First-principles data

Within PBEsol, a substitutional cobalt impurity at the zinc site (CoZn) in zinc-blende ZnS (12.5% Co-doped) is found to have a net magnetic moment of the simulation cell (spin only) of 3 μB and a maximum atom-resolved spin moment of 2.136 μB.
A (100) slab of Mo3CrC4 [Imm2, no. 44] (thickness t = 7.1 Å) was studied in HLE17, where its work function equals 4.68 eV.
Within PBEsol, a substitutional cadmium impurity at the calcium site (CdCa) in CaMgY2 [P4mm, no. 99] (substituted fraction x = 1/8) is found to have a density of electronic states g(E) within roughly 0.4 eV on either side of the Fermi level of 1.217 states/eV per atom.
TiMo2Ge6 [C222, no. 21] was studied in r2SCAN, where its density of electronic states g(E) within roughly 0.4 eV on either side of the Fermi level equals 0.371 states/eV per atom.
ordered Ba1.5Sr1.5Mg [Immm, no. 71] was studied in HSE06, where its calculated Eg equals 0.00 eV.
A neutral ruthenium-on-lutetium antisite defect (RuLu) in Lu4Ru7Ge6 [Im-3m, no. 229] (34 atoms per supercell) was studied in optB88-vdW, where its density of electronic states g(E) within roughly 0.4 eV on either side of the Fermi level equals 0.753 states/eV per atom.
A (001) slab of Ba2SnTe3 [C2/c, no. 15] (thickness t = 9.0 Å) was studied in HSE06, where its calculated minimum vertical band gap equals 2.357 eV.
Hf2Zr2NbN5 [I4mm, no. 107] was studied in PBEsol, where its formation enthalpy equals -1.76 eV atom⁻¹.
Within PET-OMAD-S+D3(BJ) (machine-learned potential), Ge3C5 [Cm, no. 8] is found to have a VRH shear modulus G of 151.8 GPa, an E_VRH of 366.1 GPa, a frequency of the highest optical mode at Γ in the computed cell of 896.1 cm^-1, a ν (Hill average) of 0.206, a Vickers hardness predicted by an empirical model of 22.92 GPa and an aggregate compressional wave velocity VP of 8.478 km/s.
A neutral nickel-on-yttrium antisite defect (NiY) in YNi2Ga [P6_3/mmc, no. 194] (32 atoms per supercell) was studied in r2SCAN, where its average nearest-neighbor outward relaxation at the defect site equals -0.092 Å and its largest host-atom relaxation distance equals 0.311 Å.
A (010) slab of YWN3 [Ama2, no. 40] (thickness t = 7.2 Å) was studied in optPBE-vdW, where its valence band maximum below the vacuum level equals 4.90 eV.
Within HSE06, LaIrAs2 [R-3m, no. 166] is found to have a calculated E_LUMO − E_HOMO of 0.037 eV.